First-principles data

[r2SCAN+rVV10] Rb3Al11O18 (P-3m1): formation energy = -3.1 eV per atom